First-principles data

Compound & Symmetry & Method & Computed energy band gap [eV] \\
\hline
Si12B13O24N13 & No. 174 & DD-r²SCANH & 6.39 \\
Ag23GaBAs7S32 & No. 8 & r²SCANh & 1.06 \\
CuBe2GaTe4 & No. 82 & HSE06 with spin-orbit coupling & 1.34 \\
Ag2CdGeSe4 & No. 111 & HSE06 with spin-orbit coupling & 0.67 \\